Simulation summary

Ag9Zn2Ga (space group P4/mmm)
functional: r2SCAN meta-GGA
⟨V_Bader⟩(Ag): 17.4 Å^3
⟨V_Bader⟩(Zn): 13.8 Å^3
⟨V_Bader⟩(Ga): 15.5 Å^3

Ta3Zn2N (space group P4132)
functional: r2SCAN meta-GGA
principal EFG component Vzz at the Ta site: 32.3 ×10²¹ V/m²
Ta quadrupolar asymmetry parameter ηQ: 0.23
Ta quadrupolar coupling constant CQ (absolute value): 2479 MHz
maximum tantalum nuclear quadrupole resonance (NQR) frequency: 528 MHz
principal EFG component Vzz at the Zn site: -3.06 ×10²¹ V/m²
Zn quadrupolar asymmetry parameter ηQ: 0.00

Ag2HgSnS4 (space group I-42m)
functional: r2SCAN+rVV10
elastic stiffness C11: 68.6 GPa
elastic stiffness C12: 56.3 GPa
elastic stiffness C13: 55.6 GPa
elastic stiffness C33: 74.2 GPa
elastic stiffness C44: 16.5 GPa
elastic stiffness C66: 21.3 GPa

Ag2InSe3 (space group Cc)
functional: r2SCAN+rVV10
density of states at the Fermi energy: 0.52 per eV per atom

RbTlCdI4 (space group P21/m)
functional: r2SCAN+rVV10
mean atoms-in-molecules (AIM) charge on Rb: 0.83 e
mean atoms-in-molecules (AIM) charge on Tl: 0.64 e
mean atoms-in-molecules (AIM) charge on Cd: 0.79 e
mean atoms-in-molecules (AIM) charge on I: -0.57 e

Na2Sn(PO4)2 (space group P-3)
functional: r2SCAN meta-GGA
first-neighbor distance r(P–O): 1.50 angstrom
first-neighbor distance r(Sn–O): 2.05 angstrom
first-neighbor distance r(Na–O): 2.22 angstrom

NaCd6F12 (space group R-3)
functional: r2SCAN meta-GGA
theoretical band gap Eg: 0.00 eV

CsPdTe (space group C2/m)
functional: r2SCAN+rVV10
density of states at the Fermi energy including spin-orbit interaction: 0.33 per eV per atom

Sr3VN3 (space group P63/m)
functional: r2SCAN shifted to the HSE06 gap
n⊥c (λ = 589 nm): 2.42
refractive index along the c axis at 589 nm: 2.82

La3HfP5 (space group P63/mcm)
functional: r2SCAN meta-GGA
mean interband ε″ (800–2500 nm): 8.2

ordered Sc3AsTe1.5S0.5 (space group C2/m)
functional: r2SCAN meta-GGA
principal EFG component Vzz at the As site: 0.64 ×10²¹ V/m²
As quadrupolar asymmetry parameter ηQ: 0.62
As quadrupolar coupling constant CQ (absolute value): 4.84 MHz
maximum arsenic nuclear quadrupole resonance (NQR) frequency: 2.57 MHz
principal EFG component Vzz at the S site: 1.06 ×10²¹ V/m²
S quadrupolar asymmetry parameter ηQ: 0.42

Y2PdCuAl4 (space group Amm2)
functional: r2SCAN meta-GGA
intraband plasma frequency: 3.28 eV
rms Fermi velocity ⟨v_F²⟩^(1/2): 5.54 ×10⁵ m/s
λ × ρ0: 26.3 ×10⁻¹⁶ Ω m²
smallest principal plasma frequency: 2.27 eV
maximum plasma frequency: 3.92 eV
product of resistivity and electron mean free path along the most favourable axis: 18.5 ×10⁻¹⁶ Ω m²

Ti5Ga2As (space group Amm2)
functional: r2SCAN meta-GGA
ħω_p (intraband, unscreened): 2.00 eV
smallest principal Drude plasma energy ħω_p: 1.35 eV
lowest volume plasmon energy Ep: 17.92 eV
quasi-static Q_LSPR (−ε1/ε2) at 633 nm: 0.04
solar energy absorption of an opaque layer: 45 %
T_lum (film thickness 10 nm): 25 %

Tl2Mn2SbSe6 (space group C2/m)
functional: r2SCAN+rVV10
intraband plasma frequency: 2.14 eV
rms Fermi velocity ⟨v_F²⟩^(1/2): 3.42 ×10⁵ m/s
λ × ρ0: 40.6 ×10⁻¹⁶ Ω m²
smallest principal plasma frequency: 1.66 eV
maximum plasma frequency: 2.70 eV
product of resistivity and electron mean free path along the most favourable axis: 28.0 ×10⁻¹⁶ Ω m²

Ra2AmOsO6 (space group Fm-3m)
functional: r2SCAN meta-GGA
Ra 6d contribution to N(EF) in states per eV per Ra atom: 0.004
Am 6d contribution to N(EF) in states per eV per Am atom: 0.021
Am 5f contribution to N(EF) in states per eV per Am atom: 0.31
Os 5d contribution to N(EF) in states per eV per Os atom: 0.098
O 2p contribution to N(EF) in states per eV per O atom: 0.012

ordered Hg0.5Cd0.5Te (space group Pnma)
functional: r2SCAN + spin-orbit coupling
magnitude of the valence-band spin splitting: 0.00 meV
valence-band spin-splitting constant: 0.00 eV Å
SOC-induced conduction-band spin splitting: 0.00 meV
spin-splitting parameter α of the conduction band: 0.00 eV Å